At the LAK level, Ni8Ge3Si (Pmm2) (remark: doubtful: it includes the strain energy of another functional's geometry) shows a heat of formation of -0.18 eV/atom.

According to PBE, HfSnW2N4O4 (Cm) has an electron effective mass m* of 1.07 m0.

According to PBE, Pb3Zr2O7 (I4/mmm) has an electron effective mass m* of 0.39 m0.

At the PBEsol level, NaLaTi2O6 (P4/mmm) shows an a of 3.851 Å, a cell parameter along the c axis of 7.794 Å, a density ρ of 5.080 g/cm3 and an average nearest-neighbour interatomic distance of 2.077 Å.

According to r2SCAN, 1T-PtSe2 (P-3m1) (-1% biaxial strain in the (0001) plane) has a N(E) within ~0.2 eV of E_F of 0.191 states/eV per atom and a mean Fermi velocity ⟨v_F⟩ of 4.524 10⁵ m/s.

At the rSCAN level, Pt3TeSe5 (P31m) (remark: doubtful: it includes the strain energy of another functional's geometry) shows a heat of formation of -0.41 eV/atom.

According to LDA, ScSbSe3 (Pnma) has an average volume per atom of 22.8 Å3/atom.

At the HSE06 level, BiVSe4 (P-6m2) ((0001)-plane biaxial strain: +1.5%) shows a computed electronic band gap of 0.00 eV.

Experiment gives HfTiO4 (orthorhombic, Pbcn) an optical gap of 3.42 eV (film, annealed, indirect allowed transition, XPS Hf:Ti 0.38:0.62, optical absorption). According to HSE06, HfTiO4 (P-4m2) (at p = 3 GPa) has a computed electronic band gap of 3.97 eV.

At the PBE level, Mn3Al4Si2 (C2) shows an average volume per atom of 12.6 Å3/atom.

At the r2SCAN+rVV10 level, La2MgIn9 (P-3m1) ((0001)-plane biaxial strain: +3%) shows a N(E) within ~0.4 eV of E_F of 0.526 states/eV per atom.

At the revTPSS level, Mg2CdFeO4 (P4/mmm) (at 10 GPa) shows a net spin moment of 0.38 μ_B/atom.